Relaxed structures from a DFT study of CO on S's site in free-standing monolayer 1T-HfS2

They can include metastable forms and reference structures, such as a clean host or a free molecule. Learned potentials proposed many of the starting structures, and made any amorphous part.

A slab (CHf36OS71, charge +2), relaxed in HSE06:
109
Lattice="21.8967 0 0 -10.9484 18.9631 0 0 0 19" pbc="T T F"
S 3.835 4.329 7.273
S 10.941 16.638 7.274
S 1.762 1.089 7.383
S 5.5 1.075 7.416
S 18.143 4.274 7.401
S 1.848 7.385 7.446
S -7.305 16.823 7.417
S 7.301 16.83 7.447
S -3.642 16.852 7.442
S 9.137 1.072 7.476
S 12.772 1.07 7.486
S 16.414 1.071 7.454
S 20.112 1.106 7.454
S -0.026 4.152 7.454
S 7.341 4.242 7.488
S 10.953 4.234 7.518
S 14.569 4.235 7.505
S -1.844 7.373 7.454
S 5.517 7.398 7.495
S 9.14 7.382 7.545
S 12.765 7.379 7.546
S 16.39 7.389 7.505
S -3.665 10.528 7.487
S -0.002 10.537 7.46
S 3.671 10.533 7.488
S 7.319 10.523 7.522
S 10.95 10.517 7.545
S 14.583 10.52 7.519
S 9.125 13.646 7.496
S 12.77 13.645 7.488
S -5.484 13.675 7.477
S -1.826 13.692 7.469
S 1.828 13.693 7.473
S 5.487 13.677 7.488
S 0.003 16.858 7.469
S 3.647 16.856 7.46
Hf 2.1 3.32 8.505
Hf 10.947 18.645 8.505
Hf 19.886 3.267 8.727
Hf 0.008 6.345 8.838
Hf 7.282 18.944 8.838
Hf -7.289 18.957 8.779
Hf 5.582 3.158 8.894
Hf 9.158 3.16 8.935
Hf 12.756 3.159 8.946
Hf 16.343 3.165 8.917
Hf 3.704 6.416 8.909
Hf 18.204 6.387 8.918
Hf -5.482 9.497 8.946
Hf -1.822 9.496 8.891
Hf 1.818 9.505 8.882
Hf 5.492 9.507 8.946
Hf -7.282 12.612 8.936
Hf -3.641 12.645 8.906
Hf -0.001 12.649 8.904
Hf 3.64 12.647 8.91
Hf 7.286 12.614 8.946
Hf -9.067 15.71 8.895
Hf 9.068 15.707 8.909
Hf -5.454 15.8 8.863
Hf -1.817 15.798 8.897
Hf 1.818 15.8 8.903
Hf 5.45 15.797 8.882
Hf -3.637 18.947 8.863
Hf 0.001 18.954 8.905
Hf 3.638 18.953 8.89
Hf 7.327 6.334 8.971
Hf 10.952 6.326 8.989
Hf 14.577 6.333 8.978
Hf 9.135 9.475 8.993
Hf 12.77 9.475 8.99
Hf 10.951 12.61 8.972
S 3.554 2.16 10.16
S 1.845 5.154 10.184
S 9.232 17.949 10.184
S -9.217 17.965 10.16
S 7.286 2.086 10.34
S 18.27 2.113 10.278
S -1.819 5.244 10.278
S 5.456 5.249 10.331
S 0.007 8.391 10.308
S -1.819 11.581 10.335
S 1.818 11.58 10.336
S -7.288 14.771 10.341
S -3.659 14.764 10.324
S -0.003 14.751 10.336
S 3.653 14.759 10.336
S 10.955 14.773 10.331
S -5.525 17.939 10.27
S -1.843 17.911 10.324
S 1.834 17.908 10.335
S 5.509 17.922 10.308
S 10.946 2.088 10.369
S 14.605 2.089 10.359
S 9.121 5.249 10.398
S 12.777 5.251 10.403
S 16.439 5.258 10.356
S -3.63 8.43 10.359
S 3.632 8.428 10.355
S 7.286 8.429 10.402
S 10.951 8.426 10.427
S 14.614 8.432 10.404
S -5.459 11.599 10.37
S 5.46 11.597 10.376
S 9.116 11.598 10.402
S 12.787 11.6 10.398
S 7.29 14.764 10.355
C -0.668 2.49 10.708
O -0.27 2.259 11.727

A slab (CHf36OS71, charge +1, net moment 1 μB), relaxed in HSE06:
109
Lattice="21.8967 0 0 -10.9484 18.9631 0 0 0 19" pbc="T T F"
S 19.978 0.905 7.939
S -0.155 4.379 8.043
S 16.404 7.375 8.027
S 10.938 16.769 8.006
S 16.397 1.018 8.095
S 1.84 1.127 8.067
S 12.746 1.051 8.138
S 18.349 4.097 8.122
S 14.602 4.191 8.117
S 12.786 7.344 8.133
S -1.721 7.413 8.098
S 1.922 7.488 8.112
S 10.955 10.497 8.128
S 14.609 10.51 8.106
S -3.647 10.556 8.09
S 0.042 10.577 8.133
S 9.122 13.64 8.105
S -5.478 13.709 8.105
S -1.828 13.73 8.118
S 1.838 13.714 8.141
S 5.481 13.672 8.132
S 12.776 13.651 8.08
S 3.635 16.844 8.128
S 7.269 16.77 8.065
S -7.303 16.877 8.092
S -3.666 16.897 8.144
S -0.02 16.879 8.142
S 5.445 1.099 8.171
S 9.085 1.066 8.174
S 7.234 4.201 8.198
S 10.926 4.197 8.165
S 5.502 7.391 8.172
S 9.129 7.356 8.162
S 7.313 10.519 8.162
S 3.694 10.569 8.152
S 3.49 4.195 8.258
Hf 18.213 6.339 9.314
Hf -10.923 18.925 9.388
Hf 3.584 0.041 9.53
Hf 16.424 3.133 9.497
Hf -5.469 9.495 9.539
Hf -1.837 9.562 9.509
Hf -7.3 12.641 9.529
Hf 10.959 12.617 9.542
Hf -3.662 12.684 9.535
Hf -0.009 12.694 9.547
Hf -5.501 15.831 9.544
Hf 9.144 15.756 9.508
Hf 12.769 15.782 9.471
Hf 7.242 18.812 9.481
Hf 3.62 18.953 9.547
Hf 7.247 0.023 9.619
Hf 10.913 0.012 9.591
Hf 20.062 2.737 9.557
Hf 12.757 3.143 9.574
Hf 5.361 3.167 9.633
Hf 9.077 3.158 9.609
Hf 3.696 6.312 9.595
Hf 7.303 6.31 9.603
Hf 10.945 6.305 9.585
Hf 14.593 6.296 9.556
Hf 0.191 6.647 9.574
Hf 5.51 9.484 9.629
Hf 9.14 9.468 9.592
Hf 12.784 9.465 9.555
Hf 1.913 9.622 9.606
Hf 7.32 12.623 9.588
Hf 3.674 12.683 9.591
Hf -1.852 15.836 9.571
Hf 1.801 15.824 9.564
Hf 5.456 15.761 9.559
Hf 1.494 3.17 9.734
C -0.4 4.43 9.802
O -0.091 1.828 10.224
S -1.657 5.165 10.811
S 16.543 5.268 10.897
S -3.612 8.343 10.887
S 10.96 14.74 10.946
S -9.198 17.897 10.911
S 9.146 17.893 10.885
S 18.254 1.988 10.99
S 3.467 2.109 11.032
S 7.24 2.122 11.047
S 10.944 2.113 11.023
S 14.633 2.103 10.976
S 9.133 5.268 11.036
S 12.814 5.257 11.002
S 7.323 8.426 11.042
S 10.98 8.417 11.01
S 14.641 8.405 10.969
S 3.661 8.473 11.029
S 0.011 8.56 11.042
S -5.463 11.573 10.964
S -1.836 11.609 10.974
S 5.487 11.612 11.03
S 9.152 11.583 11.009
S 12.792 11.575 10.975
S 1.822 11.658 11.032
S -7.326 14.744 10.95
S -3.676 14.757 10.984
S -0.018 14.771 11
S 3.642 14.769 11.016
S 7.316 14.751 10.978
S -5.545 17.917 10.993
S -1.85 17.919 11.024
S 1.818 17.919 11.005
S 5.467 17.884 10.976
S 5.47 5.281 11.054
S 1.877 5.394 11.061

A slab (CHf36OS71, charge +1, net moment 1 μB), relaxed in HSE06:
109
Lattice="21.8967 0 0 -10.9484 18.9631 0 0 0 19" pbc="T T F"
S 3.778 4.302 7.322
S 10.93 16.723 7.326
S 1.793 1.077 7.372
S 5.492 1.075 7.443
S 20.049 1.096 7.424
S -7.309 16.836 7.44
S 9.13 1.068 7.493
S 12.769 1.067 7.504
S 16.405 1.068 7.467
S -0.041 4.182 7.463
S 7.322 4.232 7.497
S 10.955 4.226 7.525
S 14.589 4.221 7.523
S 18.216 4.223 7.484
S -1.838 7.37 7.468
S 1.842 7.385 7.463
S 5.503 7.388 7.497
S 9.138 7.379 7.536
S 12.774 7.373 7.542
S 16.411 7.375 7.52
S -3.661 10.529 7.497
S -0.01 10.538 7.474
S 3.664 10.535 7.488
S 7.314 10.527 7.513
S 10.951 10.524 7.533
S 14.589 10.527 7.519
S -5.484 13.686 7.488
S -1.833 13.696 7.484
S 1.82 13.697 7.482
S 5.479 13.681 7.487
S 9.124 13.667 7.493
S 12.766 13.677 7.494
S 7.291 16.83 7.453
S -3.65 16.857 7.466
S -0.006 16.862 7.487
S 3.637 16.861 7.475
Hf 2.021 3.291 8.567
Hf 10.917 18.764 8.568
Hf 3.639 0.006 8.818
Hf 7.286 18.954 8.85
Hf 14.595 0.003 8.918
Hf 5.55 3.156 8.914
Hf 9.156 3.163 8.941
Hf 16.421 3.165 8.936
Hf 20.025 3.171 8.918
Hf -0.001 6.33 8.871
Hf 18.248 6.307 8.933
Hf 3.681 6.397 8.92
Hf -1.832 9.477 8.915
Hf 1.81 9.499 8.89
Hf 5.486 9.503 8.937
Hf -3.65 12.64 8.923
Hf -0.008 12.644 8.914
Hf 3.638 12.647 8.911
Hf 7.289 12.627 8.936
Hf 14.609 12.617 8.934
Hf 9.076 15.749 8.911
Hf -9.09 15.755 8.911
Hf -5.468 15.806 8.889
Hf -1.824 15.8 8.917
Hf 1.816 15.804 8.916
Hf 5.45 15.804 8.891
Hf -3.647 18.953 8.89
Hf 0.001 18.961 8.928
Hf 12.785 3.159 8.96
Hf 7.319 6.331 8.961
Hf 10.959 6.323 8.979
Hf 14.601 6.321 8.972
Hf -5.465 9.468 8.951
Hf 9.136 9.478 8.975
Hf 12.779 9.477 8.974
Hf 10.95 12.628 8.955
S 3.548 2.155 10.203
S 1.844 5.165 10.231
S -9.222 17.987 10.2
S 9.21 17.952 10.228
S 18.249 2.057 10.341
S -1.792 5.288 10.341
S 5.457 5.257 10.342
S 0.011 8.408 10.327
S -1.824 11.584 10.348
S 1.819 11.584 10.342
S -0.007 14.75 10.349
S -7.304 14.776 10.348
S -3.665 14.763 10.342
S 3.649 14.753 10.343
S 10.946 14.776 10.337
S -5.525 17.939 10.298
S -1.846 17.912 10.345
S 5.498 17.908 10.323
S 7.28 2.096 10.354
S 10.942 2.096 10.38
S 14.607 2.092 10.374
S 9.12 5.257 10.393
S 12.779 5.259 10.403
S 16.44 5.256 10.385
S -3.636 8.427 10.367
S 3.635 8.431 10.356
S 7.288 8.432 10.389
S 10.95 8.43 10.411
S 14.609 8.43 10.399
S -5.471 11.6 10.371
S 5.463 11.596 10.368
S 9.117 11.601 10.387
S 12.779 11.601 10.388
S 7.291 14.764 10.352
S 1.826 17.906 10.353
C -0.584 2.414 10.667
O -0.124 2.168 11.678

A slab (CHf36OS71, net moment 2 μB), relaxed in HSE06:
109
Lattice="21.8967 0 0 -10.9484 18.9631 0 0 0 19" pbc="T T F"
S 1.883 1.104 7.944
S 20.012 1.101 7.942
S 9.116 13.68 7.937
S 12.78 13.682 7.937
S 10.948 16.82 7.882
S 5.485 1.082 8.03
S 9.123 1.063 8.035
S 12.773 1.063 8.035
S 16.412 1.081 8.032
S 10.949 4.202 8.04
S -1.817 7.359 8.022
S 1.817 7.361 8.02
S 5.475 7.357 8.011
S 9.122 7.352 8.012
S 12.776 7.352 8.013
S 16.424 7.356 8.015
S -3.647 10.53 7.983
S 0 10.532 7.99
S 3.646 10.53 7.983
S 7.298 10.522 7.972
S 10.949 10.514 7.966
S 14.6 10.522 7.974
S -5.468 13.699 7.966
S -1.823 13.704 7.984
S 1.822 13.704 7.984
S 5.467 13.698 7.966
S -7.283 16.87 7.952
S -3.644 16.873 7.996
S 0 16.872 8.005
S 3.643 16.872 7.997
S 7.281 16.868 7.952
S 0.002 4.192 8.083
S 3.62 4.184 8.066
S 7.279 4.199 8.05
S 14.619 4.199 8.053
S 18.279 4.183 8.07
Hf -0.001 0.036 9.27
Hf 9.138 15.817 9.349
Hf -5.477 9.485 9.419
Hf -1.826 9.486 9.426
Hf 1.826 9.487 9.427
Hf 5.478 9.486 9.416
Hf 9.124 9.483 9.413
Hf 12.774 9.483 9.414
Hf -3.653 12.643 9.409
Hf -0.001 12.646 9.416
Hf 3.652 12.644 9.409
Hf 7.305 12.648 9.389
Hf 10.948 12.645 9.368
Hf 14.592 12.648 9.39
Hf -5.48 15.799 9.407
Hf -1.827 15.804 9.427
Hf 1.825 15.804 9.428
Hf 5.478 15.799 9.408
Hf 12.758 15.817 9.35
Hf 7.311 18.95 9.408
Hf -7.312 18.951 9.407
Hf 10.948 -0.001 9.459
Hf 1.832 3.157 9.494
Hf 5.475 3.154 9.506
Hf 9.124 3.159 9.477
Hf 12.774 3.159 9.479
Hf 16.423 3.154 9.508
Hf 20.069 3.153 9.493
Hf -3.645 6.329 9.466
Hf 0.001 6.329 9.486
Hf 3.647 6.332 9.461
Hf 7.297 6.322 9.461
Hf 10.949 6.323 9.458
Hf 14.601 6.322 9.463
Hf -3.657 18.958 9.454
Hf 3.656 18.958 9.454
C 0.001 1.799 10.512
S -5.482 11.599 10.837
S -1.828 11.598 10.849
S 1.827 11.599 10.85
S 5.482 11.598 10.836
S 9.131 11.601 10.823
S 12.766 11.602 10.824
S -3.66 14.747 10.846
S 3.658 14.746 10.847
S -7.32 14.754 10.812
S 7.319 14.752 10.811
S 10.948 14.757 10.791
S -9.158 17.906 10.784
S 9.157 17.904 10.784
S 3.608 2.074 10.914
S 7.295 2.094 10.915
S 10.948 2.101 10.907
S 14.601 2.093 10.916
S 18.291 2.072 10.915
S -1.846 5.302 10.907
S 1.852 5.306 10.907
S 5.472 5.278 10.905
S 9.123 5.274 10.897
S 12.773 5.274 10.899
S 16.425 5.277 10.908
S 7.301 8.445 10.863
S 10.948 8.444 10.861
S 14.597 8.445 10.865
S -3.653 8.452 10.869
S 0 8.454 10.879
S 3.655 8.452 10.867
S -0.001 14.747 10.856
S -5.494 17.896 10.856
S -1.829 17.899 10.881
S 1.827 17.899 10.881
S 5.492 17.895 10.857
O 0.004 2.872 11.118

A slab (CHf36OS71), relaxed in HSE06:
109
Lattice="21.8967 0 0 -10.9484 18.9631 0 0 0 19" pbc="T T F"
S 1.857 1.035 7.259
S 20.024 1.097 7.347
S -0.061 4.231 7.349
S 3.685 4.249 7.275
S 10.935 16.809 7.276
S 5.489 1.063 7.368
S 9.125 1.059 7.408
S 12.771 1.061 7.415
S 16.409 1.063 7.381
S 7.297 4.217 7.399
S 10.951 4.216 7.423
S 14.602 4.213 7.427
S 18.275 4.197 7.418
S -1.84 7.38 7.382
S 1.831 7.385 7.371
S 5.481 7.374 7.392
S 9.131 7.374 7.419
S 12.779 7.371 7.431
S 16.425 7.37 7.427
S -3.657 10.532 7.415
S -0.013 10.539 7.394
S 3.654 10.536 7.391
S 7.306 10.531 7.404
S 10.952 10.529 7.419
S 14.596 10.531 7.423
S -5.479 13.691 7.407
S -1.834 13.698 7.406
S 1.817 13.7 7.396
S 5.475 13.69 7.391
S 9.127 13.689 7.391
S 12.769 13.696 7.398
S -7.3 16.838 7.367
S 7.292 16.845 7.369
S -3.651 16.857 7.395
S -0.007 16.863 7.406
S 3.639 16.865 7.394
Hf 1.875 3.21 8.556
Hf 10.929 18.898 8.557
Hf 3.634 0.009 8.76
Hf 10.952 0.004 8.847
Hf 14.61 0.015 8.842
Hf 18.255 0.01 8.783
Hf 5.489 3.152 8.817
Hf 9.14 3.162 8.841
Hf 16.485 3.165 8.835
Hf -0.005 6.308 8.786
Hf 3.643 6.343 8.809
Hf 7.299 6.32 8.839
Hf 18.275 6.263 8.835
Hf -1.832 9.463 8.843
Hf 1.81 9.485 8.81
Hf 5.474 9.487 8.828
Hf -3.652 12.636 8.846
Hf -0.007 12.64 8.832
Hf 3.642 12.646 8.819
Hf 7.294 12.64 8.828
Hf 10.948 12.643 8.838
Hf 14.604 12.627 8.841
Hf -9.11 15.795 8.816
Hf -5.474 15.807 8.823
Hf -1.825 15.802 8.84
Hf 1.823 15.809 8.832
Hf 5.463 15.813 8.81
Hf 9.102 15.798 8.807
Hf -3.654 18.96 8.823
Hf -1.733 3.106 8.947
Hf 12.803 3.158 8.861
Hf 10.957 6.317 8.86
Hf 14.615 6.311 8.861
Hf -5.457 9.456 8.86
Hf 9.129 9.478 8.851
Hf 12.781 9.476 8.86
S 3.538 2.139 10.155
S 1.825 5.166 10.179
S 5.449 5.257 10.242
S 0.013 8.414 10.246
S 3.637 8.414 10.25
S 7.305 14.767 10.249
S 10.944 14.776 10.241
S -5.513 17.931 10.234
S 5.493 17.904 10.245
S -9.208 17.99 10.155
S 9.211 17.96 10.178
S 18.242 2.045 10.28
S 7.267 2.109 10.26
S 10.938 2.107 10.282
S 14.61 2.102 10.279
S -1.775 5.302 10.28
S 9.112 5.264 10.28
S 12.776 5.265 10.294
S 16.443 5.255 10.291
S -3.64 8.419 10.279
S 7.288 8.427 10.272
S 10.945 8.43 10.291
S 14.601 8.426 10.294
S -5.48 11.597 10.281
S -1.824 11.587 10.27
S 1.825 11.585 10.255
S 5.47 11.59 10.26
S 9.119 11.599 10.271
S 12.77 11.6 10.279
S -0.002 14.75 10.266
S 3.653 14.749 10.255
S -7.318 14.776 10.259
S -3.662 14.759 10.267
S -1.84 17.915 10.268
S 1.826 17.908 10.27
C -0.583 2.445 10.728
O -0.123 2.181 11.741

A slab (CHf36OS71, charge -1, net moment 1 μB), relaxed in HSE06:
109
Lattice="21.8967 0 0 -10.9484 18.9631 0 0 0 19" pbc="T T F"
S 9.107 13.692 7.948
S 12.783 13.689 7.936
S 10.942 16.848 7.913
S 1.901 1.127 7.987
S 19.985 1.126 8.003
S 9.12 7.349 8.01
S 12.782 7.345 8.014
S 5.465 7.358 8.032
S 16.432 7.351 8.041
S -3.634 10.527 8.015
S 0.001 10.531 8.044
S 3.635 10.534 8.024
S 7.288 10.528 7.986
S 10.948 10.516 7.957
S 14.609 10.521 7.977
S -5.455 13.701 7.982
S -1.814 13.703 8.027
S 1.82 13.706 8.04
S 5.455 13.707 8.007
S -7.274 16.876 7.97
S -3.633 16.872 8.031
S 7.268 16.877 7.998
S 5.49 1.074 8.06
S 9.129 1.052 8.067
S 12.778 1.051 8.083
S 16.406 1.072 8.091
S 3.582 4.161 8.145
S 7.28 4.193 8.065
S 10.953 4.19 8.057
S 14.622 4.189 8.084
S -1.807 7.353 8.077
S 1.802 7.356 8.073
S 0.006 16.868 8.057
S 3.639 16.874 8.06
S -0.004 4.18 8.173
S 18.31 4.157 8.166
Hf 0 0.131 9.334
Hf -5.469 9.475 9.437
Hf 5.469 9.475 9.44
Hf 9.121 9.485 9.405
Hf 12.776 9.485 9.403
Hf -3.653 12.638 9.439
Hf -7.307 12.654 9.388
Hf 7.307 12.654 9.407
Hf 10.948 12.656 9.357
Hf -9.15 15.845 9.352
Hf -5.484 15.803 9.432
Hf 9.15 15.846 9.369
Hf -7.329 18.958 9.438
Hf 7.285 0.002 9.495
Hf 10.948 0.001 9.509
Hf 14.612 0.001 9.526
Hf 5.439 3.16 9.516
Hf 9.114 3.157 9.497
Hf 12.782 3.157 9.511
Hf 16.456 3.16 9.545
Hf -3.629 6.291 9.5
Hf 3.63 6.291 9.485
Hf 7.289 6.318 9.463
Hf 10.949 6.318 9.454
Hf 14.608 6.318 9.476
Hf -1.825 9.469 9.482
Hf 1.826 9.469 9.484
Hf 0 12.637 9.47
Hf 3.653 12.638 9.458
Hf -1.828 15.804 9.473
Hf 1.828 15.803 9.49
Hf 5.484 15.803 9.466
Hf 7.329 18.958 9.467
Hf 0.001 6.293 9.562
Hf -1.744 3.083 9.708
Hf 1.743 3.083 9.696
C 0.003 1.837 10.518
S 9.142 11.598 10.824
S 12.762 11.601 10.816
S -7.326 14.747 10.817
S 7.331 14.744 10.841
S 10.954 14.751 10.797
S -9.149 17.892 10.818
S 9.159 17.892 10.834
S 7.301 2.1 10.937
S 10.943 2.109 10.939
S 5.487 5.279 10.928
S 9.126 5.281 10.904
S 12.766 5.284 10.913
S 16.409 5.284 10.947
S 7.312 8.444 10.869
S 10.949 8.448 10.852
S 14.585 8.45 10.872
S -3.67 8.457 10.903
S 0 8.464 10.936
S 3.669 8.45 10.9
S -5.494 11.6 10.85
S -1.837 11.601 10.894
S 1.831 11.597 10.902
S 5.494 11.593 10.865
S -3.666 14.743 10.878
S -0.006 14.744 10.909
S 3.66 14.74 10.903
S -5.49 17.886 10.885
S -1.831 17.897 10.924
S 1.82 17.898 10.941
S 5.49 17.887 10.918
S 3.66 2.045 10.986
S 18.242 2.047 11.011
S 14.59 2.104 10.962
S -1.863 5.349 11.003
S 1.868 5.347 10.993
O 0.006 3.001 11.087

A slab (CHf36OS71, charge -1, net moment 1 μB), relaxed in HSE06:
109
Lattice="21.8967 0 0 -10.9484 18.9631 0 0 0 19" pbc="T T F"
S 19.983 0.899 7.91
S -0.194 4.316 7.975
S 16.407 7.377 8.015
S 7.267 16.773 8.036
S 10.949 16.782 7.986
S 12.74 1.04 8.121
S 16.377 1.016 8.057
S 1.842 1.141 8.052
S 18.293 4.111 8.062
S 10.926 4.191 8.139
S 14.589 4.182 8.096
S 12.789 7.347 8.099
S -1.726 7.407 8.083
S 5.513 7.391 8.124
S 9.143 7.357 8.113
S 1.937 7.475 8.095
S 7.318 10.526 8.108
S 10.967 10.505 8.092
S 14.62 10.518 8.094
S -3.63 10.552 8.103
S 0.033 10.57 8.124
S 3.686 10.565 8.121
S -5.466 13.709 8.111
S -1.824 13.722 8.125
S 1.823 13.711 8.123
S 5.472 13.677 8.087
S 9.129 13.651 8.062
S 12.789 13.661 8.062
S 3.622 16.839 8.109
S -7.295 16.88 8.09
S -0.024 16.867 8.147
S 5.451 1.094 8.157
S 9.087 1.054 8.161
S 3.492 4.203 8.233
S 7.24 4.194 8.163
S -3.663 16.888 8.151
Hf 18.231 6.313 9.307
Hf 0.003 0.006 9.366
Hf 7.247 18.856 9.444
Hf 3.57 0.061 9.519
Hf 20.088 2.827 9.5
Hf 16.437 3.122 9.485
Hf 10.951 6.304 9.55
Hf 14.605 6.287 9.527
Hf -5.449 9.482 9.529
Hf -1.803 9.508 9.529
Hf 9.14 9.473 9.541
Hf 12.794 9.463 9.529
Hf -7.291 12.641 9.523
Hf 7.307 12.635 9.532
Hf 10.957 12.626 9.507
Hf -3.643 12.66 9.549
Hf 5.455 15.773 9.528
Hf 9.134 15.777 9.467
Hf 12.763 15.799 9.459
Hf 3.627 18.945 9.542
Hf 7.25 0.023 9.617
Hf 10.921 0.005 9.59
Hf 12.766 3.137 9.558
Hf 5.356 3.179 9.607
Hf 9.082 3.157 9.587
Hf 3.685 6.328 9.572
Hf 7.301 6.315 9.555
Hf 0.195 6.517 9.561
Hf 5.499 9.493 9.569
Hf 1.883 9.577 9.579
Hf 0.001 12.672 9.563
Hf 3.661 12.668 9.559
Hf -5.498 15.83 9.553
Hf -1.846 15.823 9.585
Hf 1.807 15.812 9.566
Hf 1.471 3.235 9.717
C -0.412 4.463 9.793
O -0.09 1.857 10.206
S -1.738 5.161 10.805
S 18.245 1.996 10.941
S 16.521 5.262 10.889
S -3.623 8.335 10.891
S 14.631 8.404 10.949
S -7.335 14.748 10.947
S 10.951 14.745 10.916
S 7.32 14.752 10.94
S -9.208 17.912 10.896
S 9.14 17.901 10.863
S 3.472 2.126 11.009
S 7.242 2.131 11.029
S 10.938 2.119 11.009
S 14.619 2.104 10.964
S 5.503 5.287 11.022
S 9.137 5.276 11.005
S 12.807 5.262 10.982
S 7.328 8.435 10.99
S 10.974 8.423 10.973
S 0.023 8.523 11.025
S 3.683 8.487 11.003
S -5.471 11.567 10.97
S -1.833 11.595 10.988
S 1.834 11.643 11.024
S 5.497 11.613 10.992
S 9.146 11.588 10.965
S 12.783 11.576 10.954
S -3.68 14.754 10.994
S -0.015 14.767 11.01
S 3.648 14.764 10.993
S -5.549 17.925 10.992
S -1.852 17.921 11.033
S 1.816 17.916 11.01
S 5.47 17.883 10.959
S 1.962 5.402 11.09

A slab (CHf36OS71, charge -2), relaxed in HSE06:
109
Lattice="21.8967 0 0 -10.9484 18.9631 0 0 0 19" pbc="T T F"
S 9.108 13.681 7.931
S 12.789 13.681 7.931
S 10.948 16.83 7.893
S 1.916 1.106 7.987
S 19.98 1.105 7.987
S 10.949 4.189 8.048
S 9.119 7.347 8.002
S 12.778 7.347 8.002
S 5.466 7.358 8.02
S 16.431 7.358 8.02
S -3.634 10.533 8.008
S 0 10.534 8.031
S 3.635 10.533 8.008
S 7.288 10.522 7.975
S 10.948 10.511 7.95
S 14.609 10.522 7.974
S -5.454 13.703 7.985
S -1.817 13.706 8.022
S 1.818 13.706 8.022
S 5.455 13.703 7.986
S -7.267 16.875 7.974
S -3.636 16.872 8.036
S 0 16.868 8.046
S 3.636 16.872 8.036
S 7.267 16.875 7.974
S 12.773 1.05 8.065
S 5.492 1.066 8.063
S 9.124 1.05 8.065
S 16.405 1.066 8.063
S 0 4.221 8.128
S 3.582 4.162 8.122
S 7.28 4.19 8.059
S 14.617 4.19 8.059
S 18.315 4.161 8.122
S -1.801 7.364 8.06
S 1.801 7.364 8.06
Hf 10.948 12.662 9.345
Hf 9.163 15.867 9.343
Hf 12.733 15.867 9.342
Hf 0 0.194 9.37
Hf 10.949 6.315 9.445
Hf 14.618 6.312 9.45
Hf -5.463 9.47 9.428
Hf 5.463 9.47 9.429
Hf 9.118 9.485 9.397
Hf 12.779 9.485 9.397
Hf -3.655 12.638 9.44
Hf 3.655 12.638 9.44
Hf -7.309 12.661 9.39
Hf 7.309 12.661 9.39
Hf -5.495 15.811 9.442
Hf 5.495 15.811 9.443
Hf 3.595 0.01 9.455
Hf 7.273 0.006 9.503
Hf 10.948 0.003 9.499
Hf 14.624 0.006 9.504
Hf 18.302 0.01 9.455
Hf 5.405 3.159 9.505
Hf 9.105 3.155 9.493
Hf 12.792 3.155 9.493
Hf 16.491 3.159 9.504
Hf -3.612 6.269 9.466
Hf 3.613 6.27 9.465
Hf 7.279 6.312 9.45
Hf -1.822 9.46 9.473
Hf 1.823 9.46 9.474
Hf 0 12.636 9.459
Hf -1.832 15.806 9.471
Hf 1.832 15.806 9.471
Hf 0.001 6.269 9.563
Hf -1.654 3.049 9.698
Hf 1.654 3.049 9.698
C 0 1.831 10.511
S 10.949 8.444 10.845
S -5.493 11.594 10.848
S 5.493 11.594 10.849
S 9.139 11.596 10.813
S 12.758 11.596 10.813
S -7.328 14.74 10.82
S 7.328 14.74 10.821
S 10.949 14.746 10.787
S -9.133 17.87 10.83
S 9.133 17.87 10.83
S 7.298 2.107 10.934
S 10.948 2.111 10.927
S 14.599 2.107 10.934
S 5.483 5.28 10.917
S 9.125 5.283 10.897
S 12.772 5.283 10.897
S 16.414 5.28 10.917
S -3.669 8.449 10.886
S 3.669 8.449 10.887
S 7.31 8.441 10.86
S 14.587 8.441 10.86
S 0 8.478 10.927
S -1.834 11.602 10.887
S 1.834 11.602 10.887
S -3.662 14.74 10.88
S 0 14.745 10.898
S 3.662 14.74 10.881
S -5.482 17.883 10.897
S -1.823 17.898 10.922
S 1.823 17.898 10.923
S 5.482 17.883 10.898
S 3.655 2.056 10.982
S 18.242 2.056 10.982
S -1.864 5.358 10.987
S 1.865 5.358 10.987
O 0 3.038 11.107
